Calculated properties

Y3PBi2 in P-3m1, (10-10) surface, 14.6 Å film
functional: HSE06
calculated band gap: 0.00 eV

AlAu₂CaGa in #129, neutral Al vacancy, 30 atoms/cell
functional: r2SCAN
density of states within about 0.4 eV of the Fermi level: 0.413 states/eV per atom

Ge₂Ti(0001) surface in #180, 11.3 Å thick
functional: r2SCAN
mean distance to the nearest neighbour: 2.632 Å
distance between the film's outermost nuclei: 9.162 Å
shortest distance between two atoms: 2.604 Å

Hf2Al2Si2C5 in R3m, neutral Al-on-Hf antisite (6-fold site), 44-atom cell
functional: r²SCAN+SOC
density of states within about 0.4 eV of the Fermi level: 0.120 states/eV per atom

L12 NbRu₃(3 1 1) surface in #221, 4.6 Å thick
functional: r2SCAN
mean distance to the nearest neighbour: 2.545 Å
distance between the film's outermost nuclei: 3.122 Å
shortest distance between two atoms: 2.518 Å

CsSiTe3 in Cc, neutral Cs vacancy (17-fold site), 40-atom cell
functional: r2SCAN
mean outward shift of the defect site's first shell of neighbours: -0.032 Å
largest shift of a host atom: 0.673 Å

GaMnNiRu(1 1 0) surface in #216, 4.1 Å thick
functional: PBEsol+SOC
net magnetic moment: 0.93 μB per atom

Ag₄Ba₂InSn₃ in #115, neutral Sn vacancy (5-fold site), 30-atom host supercell, chemical potentials taken from the elemental phases
functional: PBEsol
formation energy: 1.83 eV

AgNi2Pd2Sn in Imm2
functional: PBEsol
formation energy: -0.04 eV per atom

CoNb₄Ru₅ in #12
functional: HSE06
density of states within about 0.2 eV of the Fermi level: 0.289 states/eV per atom

TaW3S8 in Imm2, As substituting for S (site 4 of 4), 1 in 16
functional: rMS-RPBEl
density of states within about 0.4 eV of the Fermi level: 0.270 states/eV per atom

FeHO₂ in #1, Co dopant on a Fe site (site 2 of 2), 1 out of 16
functional: rVV10
calculated widest gap near the Fermi level: 0.276 eV
calculated gap between filled and empty levels: 0.276 eV